First-principles data

zinc-blende InP in F-43m, Hf migration by the vacancy mechanism, path: the lowest for long-range travel, on In's site, paired with a vacancy of In, charge -2 by r2SCAN (remark: this method missed its lab check) -> pressure derivative of the migration barrier, dE_m/dP 1.5 Å3, lowest slope of migration energy vs. tensile biaxial strain in the (001) plane among hop orientations -55 meV/%, dE_m/dε for in-plane biaxial strain, (001) plane (ε > 0 in tension, max. over orientations) 66 meV/%, lower limit over orientations of the slope of hopping barrier versus tensile strain, uniaxial loading along [110] -32 meV/%, upper limit over orientations of the slope of hopping barrier versus tensile strain, uniaxial loading along [110] 51 meV/%